crystal	theory	shortest Al-Ta distance (adsorbate Al, surface Ta) [Å]	minimum Al-Al bond length between adsorbate and surface [Å]	shortest Br-Al distance (adsorbate Br, surface Al) [Å]	shortest Cl-Al distance (adsorbate Cl, surface Al) [Å]	r(Al–Br) within the adsorbate [Å]	maximum Al–Cl bond distance in the adsorbate [Å]
AlBrCl3 on Al-terminated Al3Ta(110)	rev-vdW-DF2	2.76	2.94	2.52	2.35	2.62	2.44